DFT results

amorphous Al3O3N, reaction Al-O + HCl → Al-Cl + H-O of one molecule with one Al-O bond, at one 1.76 Å bond picked as typical, with the attacked Al bonded to 2 O and 2 N, and the leaving O to 3 Al at angles of 93° and 137° to the bond, at the transition state by r2SCAN+rVV10 (remark: a learned potential made the glass; other bonds change too; the attacked bond doesn't fully break) -> net atomic charge on the attacked Al (Bader) 2.44 e, Bader charge of the leaving oxygen -1.62 e, AIM charge on the chlorine atom from the reactant molecule -0.54 e, q<sub>Bader</sub>(transferred H) 0.39 e